DFT results

At the rev-vdW-DF2 level, SiH3I (solid) (molecular crystal, sp. gr. P21/c, Z(primitive) = 4) shows a mean r(Si–I) of 2.498 Å, a shortest intermolecular d(I···Si) of 3.72 Å, a shortest intermolecular d(I···H) of 3.06 Å and an intermolecular d_min(Si···Si) of 4.24 Å.